Computed values

rev-vdW-DF2 gives Mo2S2TeSe (P3m1) (+0.5% [11-20] uniaxial strain) an energy relative to the unstrained structure of 0.232 meV atom⁻¹ and a σ (uniaxial, tension positive) of 0.849 GPa.
PET-OMat-S (machine-learned potential) gives Si3Ge5 (Pmm2) (biaxial ε∥ = +0.75%, (100) plane) an energy relative to the unstrained structure of 1.140 meV atom⁻¹ and a mean biaxial stress (tension positive) of 1.125 GPa.